Computed values

According to r²SCAN+rVV10, the reaction HfCl4 → HfCl3* + Cl* (dissociative adsorption) on Co(0001) surface, no adsorbates or surface termination groups (0.84 nm² slab cell) has a Bader net atomic charge on the reacting Co atom, transition state of 0.03 e, a Bader net atomic charge on the reacting Hf atom, transition state of 2.08 e and a Bader net atomic charge on the reacting Cl atom, transition state of -0.63 e.
According to r²SCAN+rVV10, the reaction CoCp(CO)2 → Co(C5H5)(CO)* + CO* (dissociative adsorption) on Rh(111) surface, no adsorbates or surface termination groups (0.99 nm² slab cell) (remark: r2SCAN+rVV10's magnetism here may be an artefact) has a Bader net atomic charge on the reacting Co atom, transition state of 0.63 e and a Bader net atomic charge on the reacting C atom, transition state of 0.91 e.